First-principles data

Ba<sub>8</sub>Zr<sub>3</sub>Ta<sub>4</sub>O<sub>24</sub> in Cmmm / a learned potential, on slabs that it relaxed and DFT didn't / mean surface energy γ of the equilibrium morphology (slabs relaxed by ML force field, not by DFT) 1.32 J/m^2 / fractional contribution of the dominant facet family to the Wulff surface area, using MLFF-relaxed rather than DFT-relaxed slabs 38 % / equilibrium morphology flatness from MLFF-optimised slabs without DFT re-optimisation 1.02 / elongation of the Wulff construction from slabs optimized with a machine learning interatomic potential but not with DFT 1.11 / Wulff shape sphericity (MLIP-relaxed slabs, no DFT relaxation) 0.94
Cu<sub>4</sub>Ga<sub>3</sub>IrTe<sub>8</sub> in P-4 / r2SCAN meta-GGA / rigidity modulus 18 GPa / E 48 GPa
NaInSe in Cmcm / r2SCAN meta-GGA / net magnetization 0.0 μ_B/atom
Ti<sub>4</sub>VN<sub>5</sub> in C2/m / GGA-PBEsol / V/N 9 Å^3/atom
Pb<sub>4</sub>SF<sub>6</sub> in R-3m / r2SCAN+rVV10 / mass density 7.85 g/cm3 / E<sub>compound</sub> − E<sub>competing</sub> phases 27 meV atom⁻¹ / atomization energy per atom 4.11 eV/atom
Sc<sub>5</sub>Ti<sub>3</sub>N<sub>8</sub> in R-3m / r2SCAN+rVV10 / rigidity modulus 192 GPa / E 458 GPa
Y2Pd in Pnma, (012) surface / GGA-PBEsol / work function φ 3.2 eV
KPa<sub>2</sub>ScP<sub>4</sub> in R-3m / r2SCAN meta-GGA / V/N 24 Å^3/atom
SnPO<sub>4</sub> in P2<sub>1</sub>/c / r2SCAN meta-GGA / mass density 4.40 g/cm3 / E<sub>compound</sub> − E<sub>competing</sub> phases -9 meV atom⁻¹ / atomization energy per atom 5.14 eV/atom
In<sub>2</sub>Te<sub>2</sub>Se in R-3m / r2SCAN meta-GGA / ΔH<sub>f</sub> -0.4 eV/atom
Mg2ScTaO6 in R3 / HSE06 hybrid DFT / theoretical VBM–CBM gap 6.2 eV
Bi<sub>2</sub>Sn<sub>2</sub>Se<sub>5</sub> in P2<sub>1</sub>/m / r2SCAN+rVV10 / ΔH<sub>f</sub> -0.4 eV/atom